Simulation summary

| Compound | Space group | Case | Method | Result |
|---|---|---|---|---|
| Sc2Tl | P63/mmc | - | PBE | density of states within about 0.2 eV of the Fermi level 1.449 states/eV per atom |
| Nb₂Ta₃C₅ | R3̄m, #166 | (0001) biaxial strain, ε = -0.5% | PBEsol | density of states within about 0.2 eV of the Fermi level 0.332 states/eV per atom; energy relative to the unstrained cell 1.136 meV/atom; mean in-plane stress, positive in tension -3.259 GPa |
| MnTiPb₂O₆ | P4/mmm, #123 | - | r2SCAN+rVV10 | density of states within about 0.2 eV of the Fermi level 0.092 states/eV per atom; spin polarisation near the Fermi level 70.25 %; largest spin moment on one atom 2.768 μB |
| TiZrC₂ | Pmmn, #59 | - | r2SCAN | density of states within about 0.2 eV of the Fermi level 0.130 states/eV per atom |